## gas-phase ligand-exchange reaction InHF2 + AlH3 → InH2F + AlH2F
ωB97X-D3(BJ) results
In-H distance (new bond in the first product): 1.70 Å
In-H Mayer bond order (new bond in the first product): 0.95
Hirshfeld charge on the In in the first product: 0.63 e
Al-F distance (new bond in the second product): 1.66 Å
Al-F Mayer bond order (new bond in the second product): 1.08
Hirshfeld charge on the Al in the second product: 0.61 e